Calculated properties

We ran GGA-PBE on tetragonal SnSiO₄ (I4₁/amd) and found that its bulk elastic modulus is 186 GPa. We ran GGA-PBEsol on tetragonal Al₅As₄Sb (I-4m2) and found that its bulk elastic modulus is 68 GPa. We ran SevenNet-0 (machine-learned potential) on hexagonal Rh₆LuLaB₄ (P6/mmm) and found that its bulk elastic modulus is 199 GPa. We ran GGA-PBE on orthorhombic K₂Rb₃CsBr₆ (Cmmm) and found that its bulk elastic modulus is 14 GPa. We ran r2SCAN+rVV10 on cubic AuPtNb₆ (Pm-3) and found that its bulk elastic modulus is 212 GPa. We ran PET-OMat-S+D3(BJ) (machine-learned potential) on Ga4Al3PAs6 (R3m) and found that its bulk elastic modulus is 71 GPa. We ran GGA-PBEsol on InAlGaN3 (Cc) and found that its bulk elastic modulus is 174 GPa. We ran SevenNet-l3i5 (machine-learned potential) on monoclinic Sn₄CuAu₃ (C2/m) and found that its bulk elastic modulus is 71 GPa. When IrRh2Co9 (P-62m) is calculated with PET-OMat-S (machine-learned potential), the bulk elastic modulus is 189 GPa. When hexagonal MoZrN₂ (P-6m2) is calculated with GGA-PBEsol, the bulk elastic modulus is 301 GPa. When tetragonal Zr₂CN (P4/mmm) is calculated with r2SCAN+D3(BJ)-ATM, the bulk elastic modulus is 253 GPa. We ran MACE-MPA-0 (machine-learned potential) on trigonal Pd₁₂Th₃Hf (P-3m1) and found that its bulk elastic modulus is 157 GPa. We ran GGA-PBE on monoclinic PbAu₂BaO₄ (C2/m) and found that its bulk elastic modulus is 60 GPa. When ZnCdSn2As2P2 (P1) is calculated with GGA-PBEsol, the bulk elastic modulus is 63 GPa. We ran PET-OMAD-S (machine-learned potential) on rhombohedral Li₂GeWO₆ (R-3) and found that its bulk elastic modulus is 160 GPa. When TaNb (Pm-3m) is calculated with GGA-PBE, the bulk elastic modulus is 184 GPa. We ran PET-MAD-S 1.6 (machine-learned potential) on rhombohedral Zr₄HfN₅ (R-3m) and found that its bulk elastic modulus is 210 GPa. When Sn4S5Te3 (R3m) is calculated with r²SCAN, the bulk elastic modulus is 37 GPa. We ran GGA-PBEsol on tetragonal LaCa₂Sr (P4/mmm) and found that its bulk elastic modulus is 20 GPa. We ran r²SCAN on zinc-blende SiGe (F-43m) and found that its bulk elastic modulus is 86 GPa. When cubic SnZrBa₂O₆ (Fm-3m) is calculated with WC, the bulk elastic modulus is 154 GPa. We ran PET-OMAD-S (machine-learned potential) on orthorhombic Pb₂TlCsBr₆ (Pmn2₁) and found that its bulk elastic modulus is 16 GPa. When HfZr3CN3 (Amm2) is calculated with PET-MAD-S 1.6 (machine-learned potential), the bulk elastic modulus is 216 GPa. We ran PET-MAD-S 1.6+D3(BJ) (machine-learned potential) on rhombohedral In₂SeS (R3m) and found that its bulk elastic modulus is 32 GPa. We ran GGA-PBEsol on LaPd2Zn (P63/mmc) and found that its bulk elastic modulus is 96 GPa. We ran PET-OMat-S (machine-learned potential) on monoclinic SnGe₃Si₈ (Cm) and found that its bulk elastic modulus is 74 GPa. When ScAlO3 (R-3) is calculated with rigid-ion Morse (force field), the bulk elastic modulus is 238 GPa. Experimentally, ScAlO3 (GdFeO3-type perovskite, Pnma) has a bulk modulus of 218 GPa (isothermal, from high-pressure compression). We ran GGA-PBEsol on monoclinic Mg₄Na₄SbP₃ (Cm) and found that its bulk elastic modulus is 26 GPa. We ran PET-MAD-S 1.6 (machine-learned potential) on Ga3AlIn2N6 (P31m) and found that its bulk elastic modulus is 173 GPa. We ran EAM (force field) on tetragonal PdCoFe₂ (P4/mmm) and found that its bulk elastic modulus is 157 GPa. When rhombohedral Ga₂InAlO₆ (R3) is calculated with GGA-PBE, the bulk elastic modulus is 184 GPa. We ran PET-OMAD-S+D3(BJ) (machine-learned potential) on rhombohedral Al₄GaInN₆ (R3) and found that its bulk elastic modulus is 188 GPa.